formula; space group; case; method; remark; result
gas-phase dissociative ionization e⁻ + SiI(OMe)3 → Si(OMe)3 + I⁺ + 2 e⁻; -; -; CCSD(T)//ωB97X-D3(BJ); not checked against measurements; thermochemical threshold at 0 K 13.82 eV
1T-HfS2; No. 164; B_S; r2SCAN+rVV10 with HSE06 band edges; "not converged with the cell's size; an unsure finite-size correction"; "(5+/3+) thermodynamic transition level above the valence band edge 0.83 eV; (5+/3+) thermodynamic transition level below the conduction band edge 1.03 eV"
bare Ir(111); -; "N atom (bonded to 2 C and Al, and to Ir of the surface; one of 2 alike) of intact adsorbed Al(NMe2)3, coverage 0.98 per nm²"; RPBE ΔSCF on r2SCAN+rVV10 geometries; not checked against measurements; core-level N 1s binding-energy shift (relative to N bonded to 2 C and Al in gaseous Al(NMe2)3, after adding the adsorbate-free surface's work function) 0.32 eV
Ru; No. 194; free-standing (10-10) nanofilm (thickness 1.17 nm), atomic layers: 10, termination: Ru on both faces, cut 0.78 Å above the adjacent layer, top-face adsorbate: ordered H, 8.7 at./nm², temperature: 300 K, transport direction: [1-210], projection: atomic spheres; DFT-r2SCAN; "magnetic here, unlike the bulk, perhaps spuriously; functionals differ widely on its moments"; "G_layer/G_total (ballistic, layer 6 from the top) 8.6 %; G_layer/G_total (ballistic, layer 7 from the top) 8.0 %; G_layer/G_total (ballistic, layer 8 from the top) 9.6 %; G_layer/G_total (ballistic, layer 9 from the top) 10.7 %; G_layer/G_total (ballistic, layer 10 from the top) 11.4 %"